{"formula": "GeSi3O8", "sg": "Cmmm", "xc": "DFT (LDA)", "volume [Å^3/atom]": 8.0}
{"formula": "K2TaBiO6", "sg": "Fm-3m", "xc": "hybrid DFT (HSE06)", "theoretical smallest valence-to-conduction band gap at the same k-point [eV]": 2.378}
{"formula": "CsLaTe2", "sg": "R3m", "xc": "DFT (r2SCAN)", "harmonic mean of the directional hole effective masses [m_0]": 0.645}
{"formula": "MgPd3Pt2", "sg": "P-3m1", "xc": "rSCAN", "theoretical E_gap [eV]": 0.00}
{"formula": "NbSi2C3", "sg": "P63mc", "xc": "MACE-MPA-0 (machine-learned potential)", "E_f [eV/atom]": -0.04}
{"formula": "Hf3N", "sg": "P6322", "xc": "HSEsol", "theoretical E_gap [eV]": 0.00}
{"formula": "AgAl2AsSe2", "sg": "I-4m2", "xc": "MS0", "E_f [eV/atom]": -0.64}
{"formula": "Ag2CuTaTe4", "sg": "P-42m", "xc": "DFT (PBEsol)", "remark": "without LO-TO splitting", "highest-frequency Γ mode without LO–TO splitting [cm⁻¹]": 210}
{"formula": "CsBrF2", "sg": "Pnnm", "case": "+1.5% (010) biaxial strain, out-of-plane dimension fixed", "xc": "WC", "energy relative to the unstrained structure [meV per atom]": 1.422, "average in-plane normal stress (+ tensile, − compressive) [GPa]": 0.535}
{"formula": "ZnSnO3", "sg": "Amm2", "case": "on the lattice of ZnGeO3", "xc": "hybrid DFT (HSE06)", "remark": "without LO-TO splitting", "highest-frequency Γ mode without LO–TO splitting [cm⁻¹]": 879}
{"formula": "LaTeCl", "sg": "Pnma", "xc": "DFT (PBEsol)", "volume [Å^3/atom]": 27.3}
{"formula": "HfSi2O6", "sg": "Cm", "xc": "DFT (PBEsol)", "transverse wave speed cT in a polycrystalline solid [km s⁻¹]": 3.749, "elastic-constant Debye temperature TD [K]": 583.6}
{"formula": "W4SeTe7", "sg": "Cm", "case": "ε_[001] = +0.8%, uniaxial", "xc": "r2SCAN+rVV10", "longest center-to-vertex distance in the Te coordination polyhedron [Å]": 2.744, "mean lateral strain ε_lat [%]": -0.151}
{"formula": "MoCo2NiAl2", "sg": "I4mm", "xc": "HSE12", "remark": "doubtful: it relaxed to a cell whose proportions differ from the given one's by over 8%", "density of states N(E) averaged over approximately EF ± 0.4 eV [states/eV per atom]": 0.254, "electron spin polarization in an energy window around EF [%]": -3.91, "maximum local spin moment [Bohr magnetons]": 1.868, "excess enthalpy over a mechanical mixture of P4/mmm MoNi3Al2 and P4/mmm MoCo3Al2 [meV per atom]": -279.9}
{"formula": "ZrVSe4", "sg": "C2/m", "xc": "r2SCAN-L", "magnetic moment [μB/atom]": 0.18}
{"formula": "MoCuNi2", "sg": "I4/mmm", "case": "same cell size and shape as MoPtNi2", "xc": "LAK", "magnetic moment [μB/atom]": 0.35}
{"formula": "MgZn2In2Se6", "sg": "P1", "xc": "hybrid DFT (HSE06)", "theoretical smallest valence-to-conduction band gap at the same k-point [eV]": 1.936}
{"formula": "Heusler Co2FeSi", "case": "+2.25% (001) biaxial strain, out-of-plane dimension fixed", "xc": "DFT (PBEsol)", "remark": "without LO-TO splitting", "highest-frequency Γ mode without LO–TO splitting [cm⁻¹]": 303}
{"formula": "MgCdGe2As4", "sg": "I-4", "xc": "hybrid DFT (HSE06)", "theoretical smallest valence-to-conduction band gap at the same k-point [eV]": 1.029}
{"formula": "CuAu-I ordered InGaAs2", "sg": "P-4m2", "case": "+2% uniaxial strain along [001]", "xc": "DFT (r2SCAN)", "remark": "doubtful: the differences between the cells may be largely numerical noise or rounding", "wavenumber of the lowest-lying optical phonon at the Brillouin zone centre (negative if imaginary) [cm⁻¹]": 67.33}
{"formula": "In3AlN3Sb", "sg": "P3m1", "xc": "DFT (r2SCAN)", "density of states N(E) averaged over approximately EF ± 0.2 eV [states/eV per atom]": 0.093}
{"formula": "LiNaMoO4", "sg": "I-4", "xc": "DFT (PBEsol)", "static dielectric constant ε0": 4.8}
{"formula": "MgTa2O6", "sg": "Amm2", "xc": "MACE-MPA-0 (machine-learned potential)", "wavenumber of the lowest-lying optical phonon at the Brillouin zone centre (negative if imaginary) [cm⁻¹]": 51.49}
{"formula": "NbCr2C2", "sg": "R-3m", "case": "ε_[1-100] = +1.5%, uniaxial", "xc": "DFT (LDA)", "volume [Å^3/atom]": 10.2}
{"formula": "fluorite-type HgF2", "xc": "TASK", "theoretical E_gap [eV]": 2.77}
{"formula": "Ti2GaP", "sg": "R-3m", "xc": "DFT (r2SCAN)", "wavenumber of the lowest-lying optical phonon at the Brillouin zone centre (negative if imaginary) [cm⁻¹]": 167.0}
{"formula": "ZrMoSeTe3", "sg": "P3m1", "xc": "rVV10", "volume [Å^3/atom]": 27.6}
{"formula": "GeSi3", "sg": "P-4m2", "case": "-0.75% biaxial strain in the (001) plane", "xc": "DFT (r2SCAN)", "energy relative to the unstrained structure [meV per atom]": 1.326, "average in-plane normal stress (+ tensile, − compressive) [GPa]": -1.328}
{"formula": "Bi2ZrO5", "sg": "Cmc21", "xc": "DFT (r2SCAN)", "volume [Å^3/atom]": 16.7}
{"formula": "SrAl2S4", "sg": "I422", "case": "-1.6% (110) biaxial strain", "xc": "PET-OMat-S (machine-learned potential)", "remark": "without LO-TO splitting", "highest-frequency Γ mode without LO–TO splitting [cm⁻¹]": 510}
{"formula": "Ni7Ag", "sg": "Fm-3m", "case": "same cell size and shape as Pd7Ag", "xc": "rev-vdW-DF2", "magnetic moment [μB/atom]": 0.57}
{"formula": "ZnHgSnGeP4", "sg": "I-4", "xc": "DFT (r2SCAN)", "theoretical E_gap [eV]": 0.90}